With PBE0-D3(BJ)//ωB97X-D3(BJ), we obtain for the H-loss channel forming Sn(SiH3)⁻ in DEA to gaseous SnH(SiH3) (remark: not checked against measurements) a thermochemical threshold energy at 0 K of 0.87 eV.